## AbA BaB stacking configuration of the H-WSTe-on-WSe<sub>2</sub> bilayer (S-W-Te, S facing WSe<sub>2</sub>), stacking notation starts at the bottom, capitals mark anions, common in-plane lattice imposed on the layers
optB86b-vdW results
remark: not checked against measurements; sensitive to the choice of valence shells
perpendicular distance between facing atomic planes of neighbouring layers: 3.108 angstrom

## an antiparallel bilayer of ZrSe2 in AbC AcB stacking, under a vertical pressure of 2 GPa, sites lettered from the bottom, anions in capitals
DFT (LDA) results
remark: not checked against measurements; rough, as the gap is nearly or fully closed
perpendicular distance between facing atomic planes of neighbouring layers: 2.738 angstrom
change in electrostatic potential from the bottom vacuum to the top vacuum: 133.4 mV
interlayer C-mode frequency (rigid-layer approximation): 18.4 cm⁻¹
rigid-layer breathing mode frequency: 47.5 cm⁻¹
interlayer electrostatic potential difference (top minus bottom, averaged over each layer's atoms): 106.9 mV

## parallel-stacked bilayer H-MoTe<sub>2</sub> (AbA BcB), at 0.5 GPa vertical pressure, sites listed from the bottom up, capitals for anions
r²SCAN+rVV10 results
remark: not checked against measurements
perpendicular distance between facing atomic planes of neighbouring layers: 3.486 angstrom
change in electrostatic potential from the bottom vacuum to the top vacuum: -60.3 mV
interlayer C-mode frequency (rigid-layer approximation): 16.0 cm⁻¹
rigid-layer breathing mode frequency: 26.0 cm⁻¹
ΔE<sub>VB</sub> at K (two highest valence bands): 69 meV
interlayer electrostatic potential difference (top minus bottom, averaged over each layer's atoms): -57.2 mV

## a parallel bilayer of MoSe2 in AbA BcB stacking, under a vertical pressure of 4 GPa, sites lettered from the bottom, anions in capitals
DFT (LDA) results
remark: not checked against measurements
perpendicular distance between facing atomic planes of neighbouring layers: 2.732 angstrom
change in electrostatic potential from the bottom vacuum to the top vacuum: -114.6 mV
interlayer C-mode frequency (rigid-layer approximation): 30.3 cm⁻¹
rigid-layer breathing mode frequency: 49.6 cm⁻¹
ΔE<sub>VB</sub> at K (two highest valence bands): 135 meV
interlayer electrostatic potential difference (top minus bottom, averaged over each layer's atoms): -107.8 mV

## parallel bilayer of SnS2 on H-MoTe2 in AbA BcA stacking, stacking notation starts at the bottom, capitals mark anions, common in-plane lattice imposed on the layers
r²SCAN+rVV10 results
remark: not checked against measurements
perpendicular distance between facing atomic planes of neighbouring layers: 3.263 angstrom
change in electrostatic potential from the bottom vacuum to the top vacuum: -172.7 mV
interlayer C-mode frequency (rigid-layer approximation): 18.3 cm⁻¹
rigid-layer breathing mode frequency: 29.0 cm⁻¹
electron transfer from the bottom layer to the top layer: 6.56 ×10¹² cm⁻²

## bilayer of α-In2Se3 (fourfold side up) on α-In2Se3 (fourfold side down) in AbBcA BcAaB stacking, stacking sequence read from the bottom up, capital letters denote anions
optB86b-vdW results
remark: not checked against measurements; sensitive to the choice of valence shells
perpendicular distance between facing atomic planes of neighbouring layers: 2.840 angstrom

## bilayer of WSSe (Se-W-S from the bottom) on MoSSe (S-Mo-Se from the bottom) in AbA BcB stacking, stacking notation starts at the bottom, capitals mark anions, common in-plane lattice imposed on the layers
optB86b-vdW results
remark: not checked against measurements; sensitive to the choice of valence shells
perpendicular distance between facing atomic planes of neighbouring layers: 3.241 angstrom

## AbC AbC-stacked parallel PtSe<sub>2</sub>-on-SnS<sub>2</sub> heterobilayer, stacking notation starts at the bottom, capitals mark anions, common in-plane lattice imposed on the layers
rev-vdW-DF2 results
remark: not checked against measurements; sensitive to the choice of valence shells
perpendicular distance between facing atomic planes of neighbouring layers: 2.798 angstrom

## AbbA BccB-stacked parallel InSe bilayer, at 2 GPa vertical pressure, sites listed from the bottom up, capitals for anions
r²SCAN+rVV10 results
remark: not checked against measurements
perpendicular distance between facing atomic planes of neighbouring layers: 2.825 angstrom
change in electrostatic potential from the bottom vacuum to the top vacuum: -5.3 mV
interlayer C-mode frequency (rigid-layer approximation): 18.6 cm⁻¹
rigid-layer breathing mode frequency: 33.5 cm⁻¹
interlayer electrostatic potential difference (top minus bottom, averaged over each layer's atoms): -5.7 mV
electron transfer from the bottom layer to the top layer: 0.66 ×10¹² cm⁻²

## AbC/AcB structure of antiparallel (AP) bilayer PtS<sub>2</sub>, at 8 GPa vertical pressure, sites listed from the bottom up, capitals for anions
rev-vdW-DF2 results
remark: not checked against measurements; sensitive to the choice of valence shells
perpendicular distance between facing atomic planes of neighbouring layers: 2.278 angstrom

## parallel bilayer of CdI2-type ZnCl2 on H-MoTe2 in AbA BcA stacking, stacking notation starts at the bottom, capitals mark anions, common in-plane lattice imposed on the layers
rev-vdW-DF2 results
remark: not checked against measurements; sensitive to the choice of valence shells
perpendicular distance between facing atomic planes of neighbouring layers: 3.350 angstrom

## R-type WSe<sub>2</sub> homobilayer with AbA BcB stacking, stacking sequence read from the bottom up, capital letters denote anions
DFT (LDA) results
remark: not checked against measurements
perpendicular distance between facing atomic planes of neighbouring layers: 3.078 angstrom
change in electrostatic potential from the bottom vacuum to the top vacuum: -66.7 mV
interlayer C-mode frequency (rigid-layer approximation): 16.5 cm⁻¹
rigid-layer breathing mode frequency: 25.5 cm⁻¹
ΔE<sub>VB</sub> at K (two highest valence bands): 78 meV
interlayer electrostatic potential difference (top minus bottom, averaged over each layer's atoms): -63.8 mV

## double-layer MoSi<sub>2</sub>N<sub>4</sub> with no interlayer rotation and AbBcBbA BcCaCcB stacking order, stacking sequence read from the bottom up, capital letters denote anions
r²SCAN+rVV10 results
perpendicular distance between facing atomic planes of neighbouring layers: 2.996 angstrom
interlayer C-mode frequency (rigid-layer approximation): 18.4 cm⁻¹
rigid-layer breathing mode frequency: 33.7 cm⁻¹

## AA-stacked bilayer 1T-SnSe<sub>2</sub>, stacking sequence read from the bottom up, capital letters denote anions
DFT (LDA) results
remark: not checked against measurements
perpendicular distance between facing atomic planes of neighbouring layers: 2.708 angstrom
interlayer C-mode frequency (rigid-layer approximation): 22.1 cm⁻¹
rigid-layer breathing mode frequency: 29.2 cm⁻¹

## vertical heterojunction of single-layer WS<sub>2</sub> over single-layer MoS<sub>2</sub> in parallel AbA BcB stacking, stacking notation starts at the bottom, capitals mark anions, common in-plane lattice imposed on the layers
rev-vdW-DF2 results
remark: not checked against measurements; sensitive to the choice of valence shells
perpendicular distance between facing atomic planes of neighbouring layers: 3.040 angstrom

## a parallel bilayer of PtSe2 on GaSe in AbbA BcA stacking, sites lettered from the bottom, anions in capitals, strained to a common lattice
r²SCAN+rVV10 results
remark: not checked against measurements
perpendicular distance between facing atomic planes of neighbouring layers: 3.172 angstrom
change in electrostatic potential from the bottom vacuum to the top vacuum: -211.0 mV
interlayer C-mode frequency (rigid-layer approximation): 14.0 cm⁻¹
rigid-layer breathing mode frequency: 23.8 cm⁻¹
electron transfer from the bottom layer to the top layer: 6.19 ×10¹² cm⁻²